DFT results

Crystal; Space group; System; Functional; Remark; VBM depth below vacuum [eV]
MoSeTe; R3m, rhombohedral; ultrathin sheet, 2L; LDA; doubtful; 5.4